Within r²SCAN, TaNbCr4 (F-43m) (on the lattice of HfNbCr4) (remark: without LO-TO splitting) is found to have a top optical phonon of 386 cm-1. Within optB88-vdW, LaMgPtGe₂ (I-4m2) is found to have a density of states within about 0.2 eV of the Fermi level of 0.267 states/eV per atom.